compound	functional	shortest bond from adsorbate Mo to surface Mo [Å]	shortest bond from adsorbate F to surface Mo [Å]	shortest bond from adsorbate O to surface Mo [Å]	Mo-F bond length within the adsorbate [Å]	Mo-O bond length within the adsorbate [Å]
MoOF adsorbed on Mo(321)	rev-vdW-DF2	2.48	2.21	2.02	2.02	1.98